Simulation summary

According to LDA, In substituting for V in VS (space group P-6m2) (1 in 18) has a DOS within ~0.4 eV of E$_{F}$ of 0.770 states/eV per atom. According to r²SCAN+SOC, Sc4STe5 (space group P-1) has a DOS within ~0.4 eV of E$_{F}$ of 0.200 states/eV per atom.